Calculated properties

r2SCAN meta-GGA gives Ga1 N2 Zr4 [Cmcm, No. 63] a bulk modulus of 176 GPa.
HSE06 hybrid DFT gives Hg1 Mg2 S5 Zn2 [I-4m2, No. 119] a calculated minimum direct energy gap of 2.72 eV.
r2SCAN meta-GGA predicts that Co1 Nd2 S1 [Cmcm, No. 63] (remark: 4f moments left out) has a site magnetic moment (max.) of 1.61 μB, a volume magnetization μ_0M of 0.00 T, a magnitude of the spin polarization at the Fermi level of 0.00 % and a lowest energy among non-FM spin configurations, referenced to FM of -56 meV per magnetic atom.
r2SCAN meta-GGA gives N3 Ti5 Zn2 [R-3m, No. 166] a ρ_calc of 5.55 g/cc, an energy above the lowest-energy combination of other phases of 40 meV atom⁻¹, an E_coh of 5.36 eV atom⁻¹ and a total density of states (TDOS) at E_F of 0.39 per eV per atom.
HSE06 hybrid DFT predicts that Cu1 Gd1 O2 [R-3m, No. 166] has a calculated minimum direct energy gap of 3.99 eV.
r2SCAN meta-GGA gives Hf2 S3 [C2/m, No. 12] a spin polarization of the current (negative for minority spin) of 0.00 %, a lowest plasma frequency ω_p along any direction of 3.26 eV, an intraband plasma frequency maximised over crystal directions of 4.66 eV, a resistivity–mean free path product of 17.2 10⁻¹⁶ Ω m², a ρλ along the best axis of 14.5 10⁻¹⁶ Ω m² and a ρλ along the worst axis of 24.5 10⁻¹⁶ Ω m².
HSE06 hybrid DFT predicts that Ag1 F6 Lu1 Rb2 [P21/c, No. 14] (remark: without LO-TO splitting) has an ω_max(Γ) of 487 cm^-1.
HSE06 hybrid DFT gives matlockite-type barium fluoroiodide a calculated minimum direct energy gap of 5.05 eV, a ρ_calc of 5.28 g/cc and an energy above the lowest-energy combination of other phases of -40 meV atom⁻¹. When BaIF (P4/nmm) is measured, the density is 5.45 g/cm³ (Eu-doped).